Simulation summary

- Si–Si bond rupture in aqueous medium with NH2O⁻ as the etching species (silicon represented by the cluster SiH2(OH)–SiH3), 3 extra explicit H2O, [etchant] = 1 M, associative alternative to the lowest pathway found: DLPNO-CCSD(T)/CBS//B3LYP-D4 plus ωB97M-V/SMD solvation (remark: this method missed its lab check) Gibbs energy barrier at 25 °C (largest rise from the reactants or any minimum reached first) 36.6 kJ/mol
- elementary step C2H5* + * → C2H4* + H* on Ir(100): optB88-vdW//rev-vdW-DF2 (remark: not checked against measurements) reaction energy (each species adsorbed separately) -0.51 eV
- amorphous-phase Ga2O3, O atom (bonded to 3 Ga; 2.75 Å from the defect) at interstitial H (charge +1; as a hydroxyl; nearest metals Ga at 2.4 Å, Ga at 2.4 Å, Ga at 2.6 Å, Ga at 2.7 Å and Ga at 3.4 Å): LAK on r2SCAN geometries (remark: such values missed their lab check; a learned potential made the glass) quadrupole coupling C_Q of ¹⁷O 5.91 MHz
- H-terminated 4H-SiC(0001) (one H per top Si atom) after adsorption of 6.1 HF per nm², 0.98 nm² supercell: r2SCAN+rVV10 (remark: a rebuilt layer, which a real surface needn't reach; on the hexagonally stacked one of this polytype's two terraces) mean Bader charge before the modification (lifted surface C bonded to 1 H of the added atoms) -2.89 e, mean Bader charge after the modification (lifted surface C bonded to 1 H of the added atoms) -2.16 e, mean length of the intact back bonds to Si before the modification (lifted surface C bonded to 1 H of the added atoms) 1.879 Å, mean length of the intact back bonds to Si after the modification (lifted surface C bonded to 1 H of the added atoms) 1.899 Å
- monoclinic hafnium dioxide, scandium–nitrogen defect pair (ScHf–NO), charge -1, spin 1/2, on the O site with 4 Hf at a mean 2.20 Å, about C1 symmetry, nucleus: Hf with 6 O at 2.08 to 2.24 Å and 1 N at 2.19 Å, 2.19 Å from the atom with the most spin: r2SCAN on HSE06 geometries (remark: this charge is never the stable one) net spin on the atom (in its Voronoi cell) -0.008 electrons
- PtAl2 (space group Fm-3m), fluorite-type structure, under a constant hydrostatic pressure of 8 GPa, in tension along [100], other stresses relaxed, stress and strain counted from the hydrostatic state: DFT-r2SCAN (remark: past the first instability in r2SCAN) strain enthalpy (at 40% tensile strain) 626.5 meV/atom, strain enthalpy (at 42.5% tensile strain) 706.2 meV/atom, strain enthalpy (at 45% tensile strain) 788.7 meV/atom, strain enthalpy (at 47.5% tensile strain) 873.4 meV/atom, strain enthalpy (at 50% tensile strain) 959.7 meV/atom, strain enthalpy (at 52.5% tensile strain) 1047.3 meV/atom
- InAs (indium(III) arsenide) (space group #216), (001)[110] shear loading, all other σ_ij = 0: DFT-PBEsol true shear stress (at 1.4% shear strain) 0.50 GPa, true shear stress (at 3.5% shear strain) 1.24 GPa, true shear stress (at 7% shear strain) 2.46 GPa, true shear stress (at 10.5% shear strain) 3.57 GPa, true shear stress (at 14% shear strain) 4.57 GPa, true shear stress (at 17.5% shear strain) 5.42 GPa
- the reaction SiN(CH3)2* → N(CH3)2* + Si* on Ru/Si-terminated CsCl-type RuSi(110) precovered with 6.2 C per nm², 0.97 nm² cell: harmonic transition-state theory on r2SCAN+rVV10//rev-vdW-DF2 (remark: the same calculation in rev-vdW-DF2 missed its lab check on clean surfaces' barriers; the surface itself rearranges; the saddle has no imaginary mode on a rigid slab; the layer rearranges into a higher form than its reference, and a lower one may exist; may include a further rebuilding of the surface; the barrier may be too low, as DFT didn't follow the whole path; the saddle is mainly another motion than the bond's breaking) log10 of the backward rate constant in s⁻¹ (300 °C, per site at unit coverages) -0.8
- heavily C-doped GaAlAs2 (P-4m2) with 3.12% substitution on the Ga sublattice (3.4×10²⁰ cm⁻³), ordered alloy supercell, periodic charge-neutral doping, pristine r2SCAN lattice constants, SOC not included: LAK on r2SCAN geometries (remark: not checked against measurements) calculated band gap of the undoped host 1.812 eV
- rhombohedral perovskite lanthanum aluminum oxide, erbium atom occupying a lanthanum lattice site (ErLa): DFT-r2SCAN (remark: this charge state isn't settled) Bader charge of the Er atom (defect charge +2) 2.24 e
- amorphous multicomponent oxide with In, Ga and Zn cations in a mole ratio of 5:1:3, O atom (bonded to 1 In and 2 Ga; 2.89 Å from the defect) at an O vacancy holding one H (charge -1; as H on metal; the missing O was bonded to 2 In, 1 Ga and 1 Zn; nearest metals Ga at 1.8 Å, In at 2.1 Å, In at 2.2 Å, Zn at 2.2 Å and In at 3.5 Å): DFT-r2SCAN (remark: not checked against measurements; a learned potential made the glass; it may ionize in a larger cell; metals trap two of the electrons, and in HSE06 such forms are almost never as stable as charge +1; without the cell's charged background, about 0.2 eV higher per unit of positive charge; with the core hole its sign may differ) initial-state O 1s binding-energy shift (relative to its element's mean in the defect-free film) 0.44 eV, initial-state O 1s binding-energy shift (relative to the same atom without the defect) -0.09 eV
- MgAl2O4 spinel (space group Fd-3m), interstitial Pd: DFT-r2SCAN (remark: the spin is unsure; a lower state may be missing) local moment on the Pd atom (charge +2, in its PAW sphere) 1.28 μB, local moment on the Pd atom (charge +1, in its PAW sphere) 0.70 μB
- bixbyite indium sesquioxide (space group #206), vacancy–titanium defect pair (VIn–TiIn), In sites with 6 O ligands, mean bond length 2.18 Å, and 6 O ligands, mean bond length 2.19 Å, net spin moment 2 μB when the charge is +2 and 1 μB when it is +1: DD-r2SCAN + one-dimensional multiphonon theory with HSE06 coupling (remark: the same atoms are lower as another defect; other routes probably dominate; such values missed their lab check badly, and real capture can be far faster) direct multiphonon capture cross-section at 300 K (electron capture at charge +2) 1.2e-17 cm²
- amorphous SiO2 with 4.1 OH per nm², surface O atom (bonded to H and Si, and to Mo of the adsorbate; donating an H bond to O; 0.1 Å below the adsorbate-free surface's top heavy atom) beside intact adsorbed MoCl5, coverage 0.69 per nm²: r2SCAN+rVV10 (remark: one small patch, and a learned potential made the glass; the surface is metastable, as it has a lower form) bond length O-H 1.02 Å, bond length O-Si 1.64 Å, bond length O-Mo (to the adsorbate) 2.23 Å, hydrogen-bond length from H to its acceptor (donated to O) 1.49 Å
- SiF4 on the Si-precovered (14.5 atoms nm⁻²), Si-terminated tetragonal WSi2(112) surface, supercell area of 1.24 nm²: rev-vdW-DF2 (remark: an adsorbed state may be short-lived; the search may have missed a lower arrangement of the layer) net Bader charge on the adsorbate -0.06 e, work function change on adsorption 0.02 eV, highest harmonic wavenumber of the adsorbate 983 cm-1
- O vacancy with added H and Cl near the interface of nitrided SiO2 on the polar faces of 4H-SiC, nitrided SiO2/4H-SiC(0001) Si-face interface 1, 0.9 Å into the amorphous SiO2: HISS (remark: one site in one model; not checked against measurements) binding energy (positive if bound) relative to a free H atom and a free Cl atom (charge 0 before and after) 6.15 eV, binding energy (positive if bound) relative to a free H atom and a free Cl atom (Fermi level at the VBM of 4H-SiC) 5.00 eV, binding energy (positive if bound) relative to a free H atom and a free Cl atom (Fermi level at mid-gap of 4H-SiC) 6.15 eV, binding energy (positive if bound) relative to a free H atom and a free Cl atom (Fermi level at the CBM of 4H-SiC) 6.15 eV